crystal	symmetry	system	functional	remark	binding energy E$_b$ (positive values indicate an attractive interaction) [eV]
cubic Mo (molybdenum)	Im$\bar{3}$m, cubic	Ti_Mo–P_Mo defect pair, cell with 108 lattice sites, actual separation 3.03 Å, nominal site separation 3.15 Å, 4 mutual host neighbours	PBEsol on rescaled r²SCAN geometries	the same calculation in r2SCAN missed its lab check on indium's pairs in Cu and Ag	0.019